Simulation summary

* KRbTiCl$_{5}$ in Pmm2, superlattice with a 2 + 2 repeat: r²SCAN cell volume per atom 30.0 Å3/atom